DFT results

compound  space group  functional  remark  formation energy [eV/atom]
KSrGeO3F  P-6m2  PBEsol  -  -2.2
HfZrInAl  P4mm, #99  RPA@r2SCAN  -  -0.4
Ge5SnS5Se  P3m1, #156  MACE-MPA-0 (machine-learned potential)  -  -0.2
NbWMo2Te8  Pmm2, #25  r2SCAN+rVV10  -  -0.3
Ba2PtNiSe6  Fm-3m  PBEsol  -  -0.8
GaCdBi2  Fm-3m, #225  SevenNet-l3i5 (machine-learned potential)  -  0.1
ZnScBi  P4/nmm, #129  PBEsol  -  -0.3
SmIn2O4Cl  P4/mmm, #123  r²SCAN  -  -2.0
YMgAl4  F-43m, #216  MS2  doubtful: it includes the strain energy of another functional's geometry  -0.3
NbWCr2  Fm-3m  revTPSS  -  0.0
Sc2Ag  I4/mmm, #139  MACE-MPA-0 (machine-learned potential)  -  -0.2
TiVPd4  C2/m, #12  LDA  doubtful: it includes the strain energy of another functional's geometry  -0.5